DFT results

With BEEF-vdW, we obtain for a monoclinic Zr6C3O2(110) slab (space group C2/m, no. 12) (4.7 Å thick film) (remark: doubtful: it includes the strain energy of another functional's geometry) a surface energy of 2.4 J m-2.
With DFT-HSE06, we obtain for an orthorhombic CaAuIn(100) slab (space group Pnma, no. 62) (7.3 Å thick film) a workfunction of 2.8 eV.